How well do first-principles methods describe Tm3Co11B4 (P6/mmm)?

Lattice constant a
- measured: 5.01 Å (Ce3Co11B4 type, 298 K)
- measured: 5.004 Å (Ce3Co11B4 type, 298 K)
- calculated, DFT (PBE): 4.988 Å

Lattice constant c
- measured: 9.85 Å (Ce3Co11B4 type, 298 K)
- measured: 9.853 Å (Ce3Co11B4 type, 298 K)
- calculated, DFT (PBE): 9.723 Å